LiAg7 (Fm-3m, #225) was studied in PET-OMAD-S (machine-learned potential), where its mean atomic volume equals 16.3 Å³/atom.